Computed values

## monoclinic intermetallic La3Ru2Sn3 (#12)
DFT (r2SCAN) results
density: 7.76 g/cm³
energy above competing phases: 21 meV/atom
cohesive energy: 4.95 eV/atom
states at Fermi level: 0.59 per eV per atom

## orthorhombic iron cobalt silicide FeCo2Si3 (301) surface (#19)
DFT (r2SCAN) results
work function: 5.1 eV

## ScIn3O6 (R3), (01-12) surface
DFT (r2SCAN) results
surface energy: 1.3 J/m2

## tetragonal calcium indium nitride Ca3In2N3 (114) surface (#139)
DFT (r2SCAN) results
surface energy: 0.8 J/m2

## monoclinic Hf2Os2Rh5Sb5Ta4Te2 (#5)
DFT (r2SCAN) results
energy of formation: -0.6 eV/atom

## Na3Lu5Ag2O10 (R-3m)
DFT (r2SCAN) results
energy of formation: -2.8 eV/atom

## orthorhombic manganese iron silicide Mn3Fe9Si4 (142) surface (#38)
RPBE results
adsorption energy of whole N2 in RPBE: -0.45 eV

## monoclinic intermetallic Sm4RhSn4 (20-1) surface (#12)
DFT (PBEsol) results
work function: 3.0 eV

## orthorhombic intermetallic Zr2Fe3Ni (#51)
DFT (r2SCAN) results
bulk modulus: 140 GPa

## tetragonal potassium palladium vanadium oxide KPdVO4 (001) surface (#85)
r2SCAN+rVV10 results
ionization energy: 4.2 eV

## tetragonal intermetallic TaNb2Sn (001) surface (#129)
r2SCAN+rVV10 results
work function: 4.4 eV

## CdP2H (C2/c)
DFT (r2SCAN) results
bulk modulus: 47 GPa